Y6SnSiC2 (Fm-3m) / PBEsol / bulk modulus: 90 GPa
orthorhombic VMo (Cmmm) / r²SCAN-L / V/N: 15 A^3/atom
orthorhombic SrEuIr4Ge4 (Cmmm) / PBEsol / softest optical mode frequency at q = 0 (negative if unstable): 76.53 cm^-1
orthorhombic Li3RhO4 (Cmmm), biaxial ε∥ = +2%, (010) plane / HSE06 / total magnetic moment per atom: 0.0 μB per atom
tetragonal MgWRh2 (P4/mmm) / PBEsol / calculated VBM–CBM gap: 0.0 eV
Cd7S4Se3 (R3m) / PBEsol (remark: without LO-TO splitting) / highest-frequency Γ mode without LO–TO splitting: 289 cm^-1
cubic Ca2AlTaO6 (Fm-3m) / BLYP / average high-frequency dielectric constant: 4.274 / directionally averaged long-wavelength refractive index: 2.067 / double refraction (ne − no): 0.000
tetragonal WTiPd4 (P4/mmm) / HISS / calculated VBM–CBM gap: 0.0 eV
ScZrRuFe (F-43m), -1.5% biaxial strain in the (001) plane / HSE06 / V/N: 16 A^3/atom
tetragonal Ti2Ni (I4/mmm), fixed Ti2Pd cell / r2SCAN / softest optical mode frequency at q = 0 (negative if unstable): 139.6 cm^-1
tetragonal Ca3BeN2O (P4/mmm) / SCAN / harmonic mean of the directional hole effective masses: 0.750 m0
rhombohedral LaBiScAlO6 (R3) / r2SCAN / V/N: 12 A^3/atom
NbBrCl (P3m1) / r²SCAN+D3(BJ) (remark: doubtful: the cells may be in different spin or electronic states, so their differences needn't come from the stated change) / unit cell dimension a: 3.263 Å / unit cell dimension c: 6.844 Å
monoclinic barium diphosphate (C2/m) / r²SCAN+D3(BJ) / softest optical mode frequency at q = 0 (negative if unstable): -67.86 cm^-1 / average high-frequency dielectric constant: 2.662 / directionally averaged long-wavelength refractive index: 1.631
Ni3Cu2Ga (P2/m) / HSE06 (remark: doubtful: it relaxed to a cell whose proportions differ from the given one's by over 8%) / calculated VBM–CBM gap: 0.0 eV
tetragonal NiAu4Cu2 (I4/mmm) / HSE06 / formation energy: 0.0 eV/atom
CaHfGa (P4/nmm) / HSE06 / softest optical mode frequency at q = 0 (negative if unstable): 96.18 cm^-1
monoclinic MgZnCd2STe3 (Pm) / r2SCAN / V/N: 30 A^3/atom
cubic NiAg7 (Fm-3m) / LAK / calculated VBM–CBM gap: 0.0 eV
PdNi2Al (P4/mmm), at 7.5 GPa / r²SCAN+SOC / total magnetic moment per atom: 0.2 μB per atom
triclinic CuSnF6 (P-1), under uniaxial strain of -1.5% in the [010] direction / PBEsol / total magnetic moment per atom: 0.1 μB per atom
NaGeP (R3m) / PET-OMat-S (machine-learned potential) / GH: 24.64 GPa / polycrystalline Young's modulus (Hill): 60.74 GPa / second-order elastic constant C11: 96.21 GPa / second-order elastic constant C12: 17.60 GPa / second-order elastic constant C13: 15.77 GPa / second-order elastic constant C33: 58.84 GPa
monoclinic Ni4MgSb (C2/m) / r2SCAN / D_calc: 8.190 g/cm3 / mean NN distance: 2.545 Å / unit cell dimension a: 4.311 Å / b: 8.361 Å / unit cell dimension c: 4.326 Å / interaxial angle β in the conventional cell: 98.00 deg
CaAl2Si2-type BaMg2As2 (P-3m1) / PBEsol / energy per atom referenced to the I4/mmm structure: -29.55 meV per atom